Computed values

orthorhombic PbSrO2 (Pma2, No. 28) was studied in r²SCAN (remark: doubtful: it includes the strain energy of another functional's geometry), where its formation energy equals -2.14 eV/atom. Within AM05, In2NP (P3m1) is found to have a formation energy of 0.09 eV/atom. Within RPBE, monoclinic TiNi is found to have a formation energy of -0.38 eV/atom. In experiments on TiNi (B2, Pm-3m), the formation enthalpy is -67.7 kJ/mol (298.15 K, calorimetry). hexagonal SnSiO4 (P-6m2, No. 187) was studied in LAK (remark: doubtful: it includes the strain energy of another functional's geometry), where its formation energy equals -2.23 eV/atom. orthorhombic Ta3HfSi4 (Pmma, No. 51) was studied in MACE-MPA-0 (machine-learned potential), where its formation energy equals -0.28 eV/atom. Within r2SCAN+rVV10, rhombohedral RuBaN2 (R3m, No. 160) (remark: doubtful: it includes the strain energy of another functional's geometry) is found to have a formation energy of 0.19 eV/atom. Within MACE-MPA-0 (machine-learned potential), CuGaBS4 (I-4) is found to have a formation energy of -0.39 eV/atom. Within PBE+U, orthorhombic NbTaCr2O8 (Amm2, No. 38) is found to have a formation energy of -2.83 eV/atom. Lu2SbBi (R-3m) was studied in PBE+D3, where its formation energy equals -0.93 eV/atom. monoclinic Sn5CdMg2O8 (Pm, No. 6) was studied in PBEsol+D3(BJ) (remark: doubtful: it includes the strain energy of another functional's geometry), where its formation energy equals -1.56 eV/atom. Within LAK, tetragonal SnCdSe2 (P-4m2, No. 115) (remark: doubtful: it includes the strain energy of another functional's geometry) is found to have a formation energy of -0.41 eV/atom. monoclinic W5S6Se4 (Cm, No. 8) was studied in LDA (remark: doubtful: it includes the strain energy of another functional's geometry), where its formation energy equals -0.85 eV/atom. NdFe4Al8 (I4/mmm) was studied in PBE, where its formation energy equals -0.40 eV/atom. hexagonal Sn2InAg (P-6m2, No. 187) was studied in r2SCAN+rVV10 (remark: doubtful: it includes the strain energy of another functional's geometry), where its formation energy equals 0.10 eV/atom. Within LDA, trigonal AlInN2 (P3m1, No. 156) is found to have a formation energy of -0.81 eV/atom. Within PBE+D3(BJ), orthorhombic W2Se3Te (Pmm2, No. 25) is found to have a formation energy of -0.42 eV/atom. inverse perovskite InSc3C was studied in SCAN, where its formation energy equals -0.87 eV/atom. GeReS2Se2 (P3m1) was studied in LDA (remark: doubtful: it includes the strain energy of another functional's geometry), where its formation energy equals -0.18 eV/atom. ZrSi2C3 (P63mc) was studied in PBE, where its formation energy equals -0.06 eV/atom. Within rSCAN, monoclinic TaNa2O3 (C2/m, No. 12) (remark: doubtful: it includes the strain energy of another functional's geometry) is found to have a formation energy of -2.43 eV/atom. Within MS2, PbGe2ZrTe5 (P3m1) (remark: doubtful: it includes the strain energy of another functional's geometry) is found to have a formation energy of -0.37 eV/atom. rhombohedral LuAP (LuAlO3) (R32, No. 155) was studied in LDA (remark: doubtful: it includes the strain energy of another functional's geometry), where its formation energy equals -3.47 eV/atom. Within rev-vdW-DF2, tetragonal ZnGeO2 (P4mm, No. 99) is found to have a formation energy of -1.14 eV/atom. trigonal Sn2AgAu (P3m1, No. 156) was studied in PBEsol, where its formation energy equals -0.13 eV/atom.